compound & space group & theory & remark & result \\
\hline
Al1 Sb1 Te1 Zn1 & R3m & r²SCAN and r²SCAN+rVV10 & signs depend on the cell's orientation & electronic EO coefficient r$_{33}$^el -3.42 pm/V; electronic EO coefficient r$_{22}$^el 2.32 pm/V; electronic EO coefficient r$_{13}$^el 1.84 pm/V; electronic EO coefficient r$_{51}$^el 1.80 pm/V \\
hexagonal YGaO$_{3}$ & P6$_{3}$cm & r2SCAN & signs depend on the cell's orientation & electronic EO coefficient r$_{33}$^el -0.20 pm/V; electronic EO coefficient r$_{51}$^el 0.12 pm/V; electronic EO coefficient r$_{13}$^el 0.12 pm/V \\
defect chalcopyrite magnesium gallium selenide & - & r²SCAN and r²SCAN+rVV10 & signs depend on the cell's orientation & electronic EO coefficient r$_{41}$^el -2.75 pm/V; electronic EO coefficient r$_{63}$^el -2.90 pm/V; electronic EO coefficient r$_{13}$^el 0.62 pm/V; electronic EO coefficient r$_{51}$^el 0.59 pm/V \\
Al2 Ca1 Mg2 N4 & Cm & r2SCAN & signs depend on the cell's orientation & electronic EO coefficient r$_{33}$^el -1.22 pm/V; electronic EO coefficient r$_{51}$^el -0.61 pm/V; electronic EO coefficient r$_{42}$^el 0.85 pm/V; electronic EO coefficient r$_{13}$^el -0.61 pm/V; electronic EO coefficient r$_{23}$^el 0.88 pm/V; electronic EO coefficient r$_{11}$^el 0.10 pm/V \\